Computed values

crystal  space group  method  result
K4SrCl6  R-3c  r2SCAN+rVV10 shifted to the HSE06 gap  refractive index at long wavelengths 1.58; electronic permittivity 2.51; refractive index at 589 nm 1.60; birefringence at long wavelengths 0.005; birefringence at 589 nm 0.006; Abbe number 49
ZrCu7Ga5  Imm2  r2SCAN  absorption of a small sphere in water (400 to 700 nm) 13 μm²/μm³; absorption of a small sphere in water (700 to 1350 nm) 4.6 μm²/μm³
TiTaMo  P3m1  r2SCAN  resistivity times mean free path along worst axis 11.1 ×10⁻¹⁶ Ω m²
Ru2Rh4Pd  R-3m  r2SCAN  permittivity at 633 nm (ε1) -34; permittivity at 633 nm (ε2) 35
Zr6RhIn2  P-62m  r2SCAN  unscreened plasma energy of free electrons 3.35 eV; least unscreened plasma energy over polarisations 2.00 eV; lowest plasmon 15.17 eV; sunlight absorbed by an opaque piece 44 %; daylight through a 10 nm film 25 %; width of hyperbolic range 0.00 eV
La6AsTe3S2  C2/m  r2SCAN+rVV10  bulk modulus 69 GPa
BaMg2PtIn  I4mm  r2SCAN  shear modulus 15.1 GPa; Young's modulus 40.9 GPa; Poisson ratio 0.36; density 6.28 g/cm³; hydrostatic bulk modulus 46.6 GPa; universal anisotropy index 0.72
K2LiCdCl5  Cmc21  r2SCAN+rVV10  electron mass (along a) 0.44 m_e; electron mass (along b) 0.55 m_e; electron mass (along c) 0.63 m_e
MgIrGa  P-6m2  r2SCAN  mean Bader basin volume (Mg) 5.5 Å³; mean Bader basin volume (Ir) 26.4 Å³; mean Bader basin volume (Ga) 15.7 Å³
TiCu5Sn2  P4/mmm  r2SCAN  mean Bader charge (Ti) 1.25 e; mean Bader charge (Cu) -0.24 e; mean Bader charge (Sn) -0.04 e
Sr5ZrTi4O15  P4/mmm  r2SCAN + SOC  valence spin splitting 0.00 meV; valence spin splitting coefficient α 0.00 eV Å; conduction spin splitting 0.00 meV; conduction spin splitting coefficient α 0.00 eV Å
SrRuIrGe2  I-4m2  r2SCAN  electrons per atom (filled shells, Ru 4d) 7.6; band centre from the Fermi level (filled shells, Ru 4d) -2.17 eV; electrons per atom (filled shells, Ir 5d) 8.2; band centre from the Fermi level (filled shells, Ir 5d) -2.93 eV; electrons per atom (filled shells, Ge 4s) 1.5; band centre from the Fermi level (filled shells, Ge 4s) -9.15 eV